DFT results

WCu4 (space group Pm), neutral Cu vacancy (next to 8 Cu and 2 W), 30-atom cell by vdW-DF-cx → DOS near E_F (about ±0.4 eV) 0.561 states/eV per atom
La3Cu (space group Pnma, #62), strontium replacing lanthanum (15-fold site), on 1 of 24 sublattice sites by PBEsol → DOS near E_F (about ±0.4 eV) 1.309 states/eV per atom
In3Se2 (space group R-3m, #166), phosphorus replacing selenium, on 1 of 14 sublattice sites by PBEsol+D3(BJ) → DOS near E_F (about ±0.4 eV) 0.309 states/eV per atom
V2Ni9Ga (space group P4/mmm), Zn substituting for Ga, 1 in 4 by PBEsol → DOS near E_F (about ±0.4 eV) 1.031 states/eV per atom, maximum site-projected spin moment 0.000 Bohr magnetons
TaSi2 (space group P3212), Cu substituting for Si, 1 in 18 by r²SCAN+D3(BJ) → DOS near E_F (about ±0.4 eV) 0.252 states/eV per atom
ordered Mg0.25Zn0.75Pd (space group P4/mmm, #123), neutral vacant magnesium site, 32-atom supercell by r2SCAN → DOS near E_F (about ±0.4 eV) 0.220 states/eV per atom
Hf4BiAsP2 (space group P-6m2, #187), tantalum replacing hafnium (3-fold site), on 1 of 16 sublattice sites by r²SCAN+SOC → DOS near E_F (about ±0.4 eV) 0.239 states/eV per atom
YRhAl4Ge2 (space group R-3m, #166), cobalt replacing rhodium, on 1 of 4 sublattice sites by LDA → DOS near E_F (about ±0.4 eV) 0.285 states/eV per atom